crystal & case & method & remark & lg(k_des/s⁻¹) at T = 200 °C & lg(k_des/s⁻¹) at T = 300 °C & lg(k_des/s⁻¹) at T = 400 °C \\
\hline
CH3F adsorbed on Mo(111) & - & detailed balance with unit sticking on rev-vdW-DF2 & this method missed its lab check on binding energies & 10.8 & 11.3 & 11.7 \\
Ir(211) with adsorbed H2 & - & detailed balance with unit sticking on rev-vdW-DF2 & this method missed its lab check on binding energies; some starts fell apart, so it may be short-lived & 11.6 & 11.6 & 11.5 \\
dmbd adsorbed on Al-terminated RuAl(100) & dmbd: 2,3-dimethylbutadiene & detailed balance with unit sticking on RPBE//rev-vdW-DF2 & the same calculation in rev-vdW-DF2 missed its lab check on binding energies & 8.8 & 10.4 & 11.5 \\
Al(Me-amd)I2/NiAl(110) (Al/Ni termination) & Me-amd: N,N'-dimethylacetamidinate & detailed balance with unit sticking on optB88-vdW//rev-vdW-DF2 & the same calculation in rev-vdW-DF2 missed its lab check on binding energies; some starts fell apart, so it may be short-lived & 2.0 & 5.2 & 7.5 \\